Calculated properties

crystal  system  theory  remark  result
reaction MoH((CH3)3CN)2Cl* + H* → Mo((CH3)3CN)2Cl* + H2* on Mo(110)  -  harmonic transition-state theory on r2SCAN+rVV10//rev-vdW-DF2  the same calculation in rev-vdW-DF2 missed its lab check on barriers; a ligand is bound by another atom than usual; probably too high; only an estimate, as no saddle converged; further bonds break past the saddle  log10 of the forward rate constant in s⁻¹ (200 °C, per site at unit coverages) -2.4; log10 of the forward rate constant in s⁻¹ (300 °C, per site at unit coverages) 0.7; log10 of the forward rate constant in s⁻¹ (400 °C, per site at unit coverages) 2.8
the reaction Ta(NH3)Br* → Ta(NH2)Br* + H* on N-terminated ε-TaN(10-11)  -  harmonic transition-state theory on RPBE//rev-vdW-DF2  -  log10 of the forward rate constant in s⁻¹ (200 °C) 6.4; log10 of the forward rate constant in s⁻¹ (300 °C) 7.3; log10 of the forward rate constant in s⁻¹ (400 °C) 8.0; log10 of the backward rate constant in s⁻¹ (300 °C, per site at unit coverages) -4.7
the reaction CHNC* → CH* + CN* on Ir(111)  -  harmonic transition-state theory on rev-vdW-DF2  this method missed its lab check on barriers  log10 of the forward rate constant in s⁻¹ (200 °C) 5.3; log10 of the forward rate constant in s⁻¹ (300 °C) 6.7; log10 of the forward rate constant in s⁻¹ (400 °C) 7.6; log10 of the backward rate constant in s⁻¹ (300 °C, per site at unit coverages) 0.2
bond scission of adsorbed CH₃N(C)CH₂ that gives CH₃N(C)CH* and H* on ruthenium (0001)  -  harmonic transition-state theory on rev-vdW-DF2  this method missed its lab check on barriers  log10 of the forward rate constant in s⁻¹ (200 °C) 8.1; log10 of the forward rate constant in s⁻¹ (300 °C) 9.1; log10 of the forward rate constant in s⁻¹ (400 °C) 9.8; log10 of the backward rate constant in s⁻¹ (300 °C, per site at unit coverages) 7.4
elementary step *SiHI₂ → *SiHI + *I on tetragonal-phase MoSi₂(110) with mixed Mo/Si termination  -  harmonic transition-state theory on rev-vdW-DF2  this method missed its lab check on barriers  log10 of the forward rate constant in s⁻¹ (200 °C) 10.5; log10 of the forward rate constant in s⁻¹ (300 °C) 11.0; log10 of the forward rate constant in s⁻¹ (400 °C) 11.2; log10 of the backward rate constant in s⁻¹ (300 °C, per site at unit coverages) 11.8
dissociation of adsorbed NCCN into 2 adsorbed CN on Rh(111)  -  harmonic transition-state theory on RPBE//rev-vdW-DF2  -  log10 of the forward rate constant in s⁻¹ (200 °C) 2.3; log10 of the forward rate constant in s⁻¹ (300 °C) 4.1; log10 of the forward rate constant in s⁻¹ (400 °C) 5.4; log10 of the backward rate constant in s⁻¹ (300 °C, per site at unit coverages) 0.5
reaction Ru(tmm)* → Ru(CH2C(CH)CH2)* + H* on Ru/Si-terminated CsCl-type RuSi(110)  tmm: trimethylenemethane  harmonic transition-state theory on optB88-vdW//rev-vdW-DF2  the same calculation in rev-vdW-DF2 missed its lab check on barriers  log10 of the forward rate constant in s⁻¹ (200 °C) 1.3; log10 of the forward rate constant in s⁻¹ (300 °C) 3.3; log10 of the forward rate constant in s⁻¹ (400 °C) 4.7; log10 of the backward rate constant in s⁻¹ (300 °C, per site at unit coverages) 5.3
dissociation of adsorbed CH₂N into HCN* and H* on Si-terminated CoSi₂(111)  -  harmonic transition-state theory on optB88-vdW//rev-vdW-DF2  the same calculation in rev-vdW-DF2 missed its lab check on barriers  log10 of the forward rate constant in s⁻¹ (200 °C) 0.7; log10 of the forward rate constant in s⁻¹ (300 °C) 2.8; log10 of the forward rate constant in s⁻¹ (400 °C) 4.3; log10 of the backward rate constant in s⁻¹ (300 °C, per site at unit coverages) 4.6